Simulation summary

Li2C2O2N8·4H2O in P-1
functional: r²SCAN+rVV10
elastic constant (C11): 40.5 GPa
elastic constant (C12): 23.9 GPa
elastic constant (C13): 22.1 GPa
elastic constant (C22): 43.0 GPa
elastic constant (C23): 28.2 GPa
elastic constant (C33): 76.3 GPa

WAlCa2O6 in P2_1/c
functional: r²SCAN+U
magnetisation: 0.11 T